V_O near the a-Al2O3/a-InGaZnO4 interface (1.2 Å into the amorphous Al2O3 from interface 1) was studied in DFT-HSE06 (remark: one site in one model; shallow levels aren't counted; includes a wider rearrangement of the stack; a lower structure may be missing), where its charge state stable throughout the band gap of amorphous InGaZnO4 equals 2 e.
Within DFT-r2SCAN, near-interfacial V_O in model 2 of an amorphous SiO2/InGaZnO4 bilayer, both layers amorphous (5.7 Å into the amorphous SiO2 from interface 2, at a site bonded to 2 Si) (remark: one site in one model; shallow levels aren't counted) is found to have a charge state stable throughout the band gap of amorphous InGaZnO4 of 2 e.